Computed values

At the DFT-r2SCAN level, NaCa3(CO3)4 [R32] shows a volume of 12.9 Å³ per atom.
At the r2SCAN+U level, Li4FePdO6 [C2] shows a magnetisation of 0.44 T.